Calculated properties

According to rev-vdW-DF2, Se on S's site beside a vacancy of S across the layer in free-standing monolayer 2H-MoS2 (remark: not checked against measurements) has an E$_{bind}$ for neutral pair from neutral constituents (energy released on pairing) of -0.08 eV.